Calculated properties

With rev-vdW-DF2, we obtain for triclinic MoCl5 in P-1 (remark: not checked against measurements; has imaginary modes; open d shells are described poorly without a U) a harmonic enthalpy of formation at 298 K (from solid Mo and Cl2 gas at 1 bar) of -0.974 eV/atom.